First-principles data

When Ga4 Rh1 in P4̄2₁c is calculated with PBEsol+DMFT, the maximum long-time d-shell magnetic moment in the paramagnetic phase is 0.044 μB, the largest equal-time local magnetic moment of any d shell is 1.177 μB and the quasiparticle mass enhancement 1/Z is 1.034. When B2 Fe1 Mn1 (0 1 0) in Amm2 (d_slab = 4.3 Å) is calculated with r2SCAN meta-GGA, the E_surf is 3.3 J m-2. When Au2 Pd6 Pt1 in C2/m is calculated with DFT (PBEsol) (remark: without LO-TO splitting), the highest Γ-point phonon frequency is 205 1/cm. We ran optB88-vdW on Ge substituting for In (site 2 of 2) in monoclinic InVO4 in C2/m (1 in 4) and found that its cell spin magnetic moment is 0.999 μB and its maximum spin magnetic moment on a single atom is 0.338 μB. When the (010) surface of ZrAuAl2 in Cmcm (15.3 Å film) is calculated with r2SCAN+SOC, the E_vac − E_F is 3.7 eV. We ran r2SCAN+D3(BJ)-ATM on Si substituting for N (site 2 of 2) in Y5ScN6 in C2/m (1 in 24) and found that its ΔE_sub is 6.4 eV. We ran SOGGA on Mo2 Sb3 in C2/m and found that its electronic DOS in a window of about ±0.4 eV centered on the Fermi energy is 0.480 states/eV per atom. We ran r2SCAN meta-GGA on Al2 Co8 Mo1 Nb1 in P3m1 and found that its a-axis lattice constant is 4.732 Å and its unit-cell edge length c is 7.636 Å. When La1 P1 Rh1 in I4₁md is calculated with HSE06 hybrid DFT, the computed bandgap is 0.0 eV. As measured, it has a band gap of 0 eV (a metal, no gap). We ran r2SCAN meta-GGA on Fe1 Nb2 V3 in P6₃/mmc and found that its electronic DOS in a window of about ±0.4 eV centered on the Fermi energy is 0.943 states/eV per atom. When Co5 Ga4 Mg1 (1 1 0) in P4/mmm (d_slab = 8.1 Å) is calculated with MACE-MPA-0 (machine-learned potential), the E_surf is 1.5 J m-2. We ran SCAN+rVV10 on N1 Ni2 W3 in P4₁32 and found that its electronic DOS in a window of about ±0.4 eV centered on the Fermi energy is 0.545 states/eV per atom. When Se1 Ta2 in P4/nmm is calculated with HSE06 hybrid DFT, the electronic DOS in a window of about ±0.4 eV centered on the Fermi energy is 0.494 states/eV per atom. We ran DFT (PBEsol) on a (110) film of WIr2Al (about 10 Å thick, with Cu for the outermost Al) and found that its mean nearest-neighbour (NN) spacing is 2.580 Å, its thickness t measured between outermost atomic centres is 8.297 Å and its d_NN between a substituted site and the rest of the film is 2.692 Å. When neutral interstitial magnesium in Mg1 S3 Zn2 in P6₃mc (36-atom supercell, referenced to the pure elements) is calculated with optB88-vdW (remark: doubtful: it includes the strain energy of another functional's geometry), the ΔE_f is 1.9 eV. We ran r2SCAN meta-GGA on indium at the tin position in Au1 Cu5 Sn6 in R3̄ (1-in-12 replacement) and found that its electronic DOS in a window of about ±0.4 eV centered on the Fermi energy is 0.309 states/eV per atom. When a neutral Li interstitial in BaMg2As2 in I4/mmm (45-atom cell, from the pure elements) is calculated with AM05 (remark: doubtful: it includes the strain energy of another functional's geometry), the ΔE_f is 0.8 eV. When pyrochlore scandium pyrogermanate is calculated with OFR2 (remark: doubtful: it includes the strain energy of another functional's geometry), the formation energy per atom is -2.6 eV atom⁻¹. We ran SCAN+rVV10 on Sb3 Sn1 in Pmm2 (remark: doubtful: the cell may not be fully relaxed) and found that its electronic DOS in a window of about ±0.4 eV centered on the Fermi energy is 0.482 states/eV per atom. When antimony at the germanium position (site 3 of 5) in C1 Ge5 Si2 in Pm (1-in-20 replacement) is calculated with HSE06 hybrid DFT (remark: doubtful: it includes the strain energy of another functional's geometry), the ΔE_sub is 0.4 eV. We ran r2SCAN+D3(BJ) on phosphorus at the sulfur position in N2 Ni1 S2 in C2/m (with 25% phosphorus) (remark: doubtful) and found that its unit-cell edge length c is 9.100 Å and its ΔV_atom/V_atom is 1.068 %. We ran PET-MAD-S 1.6 (machine-learned potential) on a neutral Sc-on-Al antisite in ScTiCu4Al2 in Fddd (32-atom cell, from the pure elements) and found that its ΔE_f is 1.4 eV. We ran HISS on GdLuO3 in Pnma and found that its maximum spin magnetic moment on a single atom is 6.922 μB. We ran DFT (PBEsol) on Lu1 Si4 Y3 in Cm and found that its formation energy per atom is -0.9 eV atom⁻¹. When Cl1 I2 In1 Pb1 in Cmcm is calculated with rVV10 (remark: doubtful), the m_e* is 0.40 m_0. When the neutral platinum vacancy (site 3 of 4) in Fe1 Pt9 Zr2 in P4/mmm (24-atom supercell, referenced to the pure elements) is calculated with r2SCAN meta-GGA (remark: not the ground state), the ΔE_f is 2.2 eV. When a neutral Si-on-Se antisite in a sheet of Si2Se (24-atom cell, Se-rich) is calculated with BLYP (remark: doubtful: it includes the strain energy of another functional's geometry), the ΔE_f is 2.0 eV. When the neutral bismuth vacancy (site 1 of 3) in Bi3 S6 Sc1 in P2₁/m (40-atom supercell, referenced to the pure elements) is calculated with HSE06 hybrid DFT (remark: doubtful: it includes the strain energy of another functional's geometry), the ΔE_f is 2.6 eV. When Ge1 In2 Mg1 O6 in R3 is calculated with HSE06 hybrid DFT, the computed width of the largest electronic gap close to E_F is 3.760 eV and the computed electronic gap between occupied and empty levels is 3.760 eV. When a (100) film of Ru3CoAl4 (about 8 Å thick ({110} on the underlying cubic axes), with Cu for the outermost Al) is calculated with HSE06 hybrid DFT, the electronic DOS in a window of about ±0.2 eV centered on the Fermi energy is 0.230 states/eV per atom, the spin polarization ratio near the Fermi energy is -15.91 % and the maximum spin magnetic moment on a single atom is 2.030 μB. When the neutral chromium vacancy in Cr1 Hf2 N4 Ti1 in I4̄m2 (calculated in a cell of 32 atoms) is calculated with r2SCAN meta-GGA (remark: doubtful), the electronic DOS in a window of about ±0.4 eV centered on the Fermi energy is 0.309 states/eV per atom, the cell spin magnetic moment is 8.95 μB and the maximum spin magnetic moment on a single atom is 2.801 μB. We ran r2SCAN meta-GGA on a neutral platinum-on-nickel antisite (next to 4 Fe, 4 Ni and 4 Pt) in Fe3 Ni7 Pt2 in P4/mmm (calculated in a cell of 48 atoms) and found that its electronic DOS in a window of about ±0.4 eV centered on the Fermi energy is 0.615 states/eV per atom, its spin polarization ratio near the Fermi energy is -58.57 %, its cell spin magnetic moment is 62.99 μB and its maximum spin magnetic moment on a single atom is 3.357 μB.